{"formula": "clean Ru(0001)", "case": "surface Ru atom (bonded to 9 Ru, and to O of the adsorbate; 0.1 Å above the adsorbate-free surface's top heavy atom) beside intact adsorbed Hf(MeCp)2Me(OMe), θ = 0.63 nm⁻²", "xc": "PBEsol ΔSCF on r2SCAN+rVV10 geometries", "remark": "its lab check passed, but had no case like this; partly dissociated, with a bond stretched by over 18%; at best metastable, as a reacted form is lower", "binding energy of the Ru 3d5/2 photoemission line (zero at the Fermi level, calibrated using one measured line) [eV]": 279.84, "E_B(Ru 3d5/2) − E_B(substrate Ru 3d5/2) [eV]": -0.15}